Computed values

YZrPt2 (P21/m) by r2SCAN meta-GGA => elastic stiffness constant C46 -2.8 GPa